When a two-dimensional crystal of SnMgO₂ (+2% in-plane biaxial strain) is calculated with PBE, the hole effective mass mh* harmonically averaged over directions is 1.455 m_0, the strain energy is 2.489 meV atom⁻¹ and the mean normal membrane stress (tension positive) is 1.670 N/m.